First-principles data

TiNbCN [Pmma, #51]
functional: OFR2
theoretical E_gap: 0.00 eV

RbKSeS [P3m1, #156]
functional: HLE17
theoretical E_gap: 1.80 eV

Cs2KCo3Se6 [C2/m], +2.4% biaxial strain in the (100) plane
functional: evGW0@r2SCAN
theoretical E_gap: 1.61 eV

GaAl₂P₂As [P3m1, #156], uniaxial strain ∥ [112̄0]: -1%
functional: HSE06 hybrid DFT
theoretical E_gap: 2.01 eV

BaTe [P6₃/mmc, #194]
functional: DFT-LDA
theoretical E_gap: 1.04 eV

BeZnTe₂ [Pmn2₁, #31]
functional: r2SCAN0
theoretical E_gap: 3.54 eV

MgCdHg2Se4 [Pm], on the lattice of MgCdHg2S4
functional: r2SCAN meta-GGA
remark: doubtful: a control may not isolate what it is meant to, or may not be quite as described
theoretical E_gap: 1.11 eV

CaAg2GeS4 [I222]
functional: MS0
theoretical E_gap: 0.85 eV

Nb₂Ru [I4/mcm, #140]
functional: r2SCAN+rVV10
theoretical E_gap: 0.00 eV

Al2PAs [P21/m], on the lattice of Ga2PAs
functional: MS2
theoretical E_gap: 0.72 eV

Ca₂SrZr₂O₇ [I4/mmm, #139]
functional: HSE06 hybrid DFT
theoretical E_gap: 4.60 eV

InGaAl2P4 [I-4]
functional: B1WC
theoretical E_gap: 2.36 eV

LiNbRhTl [F4̄3m, #216]
functional: PBE0
theoretical E_gap: 1.96 eV

ScAgGa [Amm2, #38]
functional: DFT (PBEsol)
theoretical E_gap: 0.00 eV

ZnCd3Te3S [Cm]
functional: B1WC
theoretical E_gap: 1.50 eV

CaFeRuGe₂ [I4̄m2, #119]
functional: DFT (PBEsol)
theoretical E_gap: 0.00 eV

AgInSn₂ [Pmm2, #25]
functional: HSE06 hybrid DFT
remark: doubtful: it relaxed to a cell whose proportions differ from the given one's by over 8%
theoretical E_gap: 0.00 eV

ScHfTi₂N₄ [P2/m, #10]
functional: HSEsol
theoretical E_gap: 0.00 eV

MgHg₃SeTe₃ [R3m, #160]
functional: HSE06 hybrid DFT
theoretical E_gap: 0.42 eV

Mg₃Rh₂Au [Cmmm, #65], fixed Mg₃Rh₂Ni cell
functional: HSE06 hybrid DFT
theoretical E_gap: 0.00 eV

Ga₄As₃Bi [P4̄3m, #215]
functional: r2SCAN0
theoretical E_gap: 1.18 eV

Ag5BrI4 [I4/mmm]
functional: DFT-LDA
theoretical E_gap: 0.49 eV

HfZrSi [Ima2]
functional: BEEF-vdW
theoretical E_gap: 0.00 eV

In₃GaAlSb₅ [R3m, #160], under +1.5% shear between [0001] and [11̄00]
functional: HSE06 hybrid DFT
theoretical E_gap: 0.33 eV

Sc₂CuAl [Amm2, #38]
functional: r2SCAN meta-GGA
theoretical E_gap: 0.00 eV

BaMgZnSe3 [Cmcm]
functional: r2SCAN meta-GGA
theoretical E_gap: 2.33 eV

AgIn2SbTe2 [I-4m2]
functional: CAM-B3LYP
theoretical E_gap: 2.68 eV

VCr₃B₂ [Fmm2, #42], uniaxial strain ∥ [001]: +0.8%
functional: vdW-DF3-opt2
theoretical E_gap: 0.00 eV

ZrRuSi2 [R-3m], on the lattice of ZrCoSi2
functional: HSE06 hybrid DFT
theoretical E_gap: 0.00 eV

RbNaAsH [P3m1, #156]
functional: MS2
theoretical E_gap: 1.15 eV

NiCN2 [R-3m]
functional: PBEsol0
theoretical E_gap: 3.65 eV

NiPt₂Te₆ [R3̄, #148]
functional: rMS-RPBEl
theoretical E_gap: 0.00 eV